compound	case	theory	remark	result
freestanding ZrO2 membrane with (001) faces and 6 cation layers, derived from the tetragonal P42/nmc polymorph	indexed on a 3.6 × 3.6 × 5.2 Å cell, with 1 HCl taken up on each face per 26 Å² cell	r2SCAN+rVV10	not checked against measurements; the film left that phase as it relaxed, and what it became depends on the search	average surface M–O_4c bond length 2.20 Å; average Bader charge on surface O atoms bonded to 4 cations -1.35 e; mean metal–ligand bond length of surface OH species attached to 2 metal centres 2.13 Å; avg. OH Bader charge (at the surface, bound to 2 cations) -0.69 e
a free-standing (001) film of 6 cation layers cut from tetragonal (P42/nmc) HfO2	indexed on a 3.6 × 3.6 × 5.2 Å cell, with 1 HCl taken up on each face per 25 Å² cell	r2SCAN+rVV10	not checked against measurements; the film left that phase as it relaxed, and what it became depends on the search; sensitive to the arrangement of H	average bond length d_avg of O coordinated to 4 metal atoms at the surface with higher E_vac 2.18 Å; average Bader charge of 4-fold cation-coordinated oxygen at the higher-vacuum-level surface -1.34 e; average cation–OH bond length for OH coordinated to 2 cations on the higher-vacuum-level face 2.10 Å; average Bader charge of OH bonded to 2 cations on the surface with the higher vacuum level -0.68 e